Simulation summary

| Formula | Functional | Hf-O bond distance to the departing ligand in the reactant complex [Å] | Total Wiberg-Mayer bond order to the leaving ligand | Relaxed bond stiffness (inverse compliance) of the bond being cleaved [N/m] | sum of Bader atomic charges over the leaving ligand in the reactant [e] | Electronic dissociation energy to unrelaxed fragments [kJ/mol] |
|---|---|---|---|---|---|---|
| gas-phase reaction Hf(MeCp)(OEt)3 → Hf(MeCp)(OEt)2 + OEt | PBE0-D3(BJ) | 1.929 | 0.97 | 337 | -0.67 | 496 |
| gas-phase reaction HfCp(OtBu)3 → HfCp(OtBu)2 + OtBu | PBE0-D3(BJ) | 1.920 | 1.00 | 359 | -0.66 | 504 |